Task: estimate the PBEsol on HSE06 geometries result for V_Ga in zinc-blende GaP (charge 0, spin 3/2, about Td symmetry, nucleus: P with 4 Ga at 2.36 to 2.38 Å, 3.9 Å from the atom with the most spin, mean of 12 alike) (remark: the isotropic part lacks core polarization; in a test radical the isotropic part was over 25% off the all-electron value).
Answer: isotropic ³¹P hyperfine coupling constant 11.0 MHz and ³¹P anisotropic hyperfine coupling constant b (A∥ = a + 2b) 5.54 MHz

Task: estimate the HSE result for C_O-P_Si in quartz (SiO₂) in P3₂21 (charge 0, spin 1/2, about C1 symmetry, nucleus: P with 3 O at 1.57 to 1.58 Å and 1 C at 1.64 Å, part of the defect, 1.64 Å from the atom with the most spin) (remark: the isotropic part lacks core polarization).
Answer: isotropic ³¹P hyperfine coupling constant -110 MHz and ³¹P anisotropic hyperfine coupling constant b (A∥ = a + 2b) 14.5 MHz

Task: estimate the HSE result for interstitial In in zinc-blende InP in F-43m (charge +2, spin 1/2, about Td symmetry, nucleus: P with 4 In at 2.54 to 2.57 Å, 6.46 Å from the atom with the most spin, mean of 12 alike) (remark: the isotropic part lacks core polarization).
Answer: isotropic ³¹P hyperfine coupling constant 16.0 MHz and ³¹P anisotropic hyperfine coupling constant b (A∥ = a + 2b) 3.68 MHz